DFT results

Pd<sub>3</sub>Ir<sub>3</sub>Ge<sub>2</sub>Si (P-6) | r²SCAN | mean atomic volume: 14.8 Å^3/atom
AuLuSrS<sub>3</sub> (Cmcm) | GGA-PBEsol | S-wave velocity of the polycrystalline material: 1.844 km/s | Θ<sub>D</sub> (elastic): 221.7 K
Ta3Rh5 (Cmmm), -1.6% biaxial strain in the (001) plane | MACE-MPA-0 (machine-learned potential) | lowest Γ-point phonon frequency excluding acoustic modes (imaginary reported as negative): 74.60 cm-1
FeMn<sub>5</sub> (P-62m), applied [11-20]–[1-100] shear of +3.38% | HSE | theoretical energy gap: 0.00 eV